| compound | symmetry | functional | enthalpy of mixing ΔH_mix from the Fm-3m end members TaC and TaP [meV/atom] |
|---|---|---|---|
| Ta2CP | P4/mmm | PET-OMat-S (machine-learned potential) | 329.2 |